First-principles data

When triclinic In₅SnAsP₂Te [P1] is calculated with DFT-HSE06, the calculated direct gap Eg,dir is 0.602 eV.
When rhombohedral La₂FeCoO₆ [R3̄] (-0.75% uniaxial strain along [0001]) is calculated with B3PW91, the highest spin magnetic moment among all atomic sites is 4.071 μ_B.
When cubic Pt₇Ge [Fm3̄m] is calculated with PET-OMAD-S (machine-learned potential), the atomic volume is 15.0 A^3/atom.
We ran DFT (LDA) on tetragonal AgAl₅ [P4/mmm] and found that its atomic volume is 15.9 A^3/atom.
When orthorhombic Ta₃Nb [Cmcm] is calculated with DFT (LDA), the density of states within about 0.2 eV of the Fermi energy is 1.360 states/eV per atom.
When orthorhombic ZnSnSCl₂ [Cmcm] is calculated with r2SCAN+rVV10, the a-axis lattice constant is 3.802 angstrom, the cell parameter along the b axis is 12.88 angstrom, the cell length c is 9.121 angstrom, the crystal density is 4.268 g/cm³, the average nearest-neighbor distance is 2.512 angstrom and the shortest Sn–neighbor distance in the first coordination shell is 2.630 angstrom.
When orthorhombic Sr₃SnH₂ [Cmcm] is calculated with r2SCAN+rVV10, the electron effective mass is 0.24 mₑ.
Experiment gives unstrained Ba0.5Sr0.5Nb2O6 (alloy, P4bm) a smallest direct gap of 4.4 eV (photoelectrolysis quantum efficiency). We ran DSH on BaSrNb4O12 [P2/m] (+1.2% biaxial strain in the (100) plane) and found that its calculated direct gap Eg,dir is 5.401 eV.
We ran DFT-PBEsol on tetragonal Ru₄Pd₄Ni [I4/mmm] (on the lattice of Fe4Pd4Ni) and found that its average nearest-neighbor distance is 2.562 angstrom and its mean bond length between the Ru site and its 12 nearest neighbours is 2.619 angstrom.
When orthorhombic SrGe₂Se₃ [Immm] is calculated with DFT-HSE06, the crystal density is 5.136 g/cm³, the average nearest-neighbor distance is 2.846 angstrom, the a-axis lattice constant is 4.126 angstrom, the cell parameter along the b axis is 5.878 angstrom, the cell length c is 12.53 angstrom and the mean bond length between the Ge site and its 6 nearest neighbours is 2.894 angstrom.
We ran WC on tetragonal Sr₄PBiSe [I4mm] and found that its calculated direct gap Eg,dir is 0.222 eV.
We ran DFT (LDA) on monoclinic KTaI₆ [C2/m] and found that its calculated energy gap is 0.93 eV.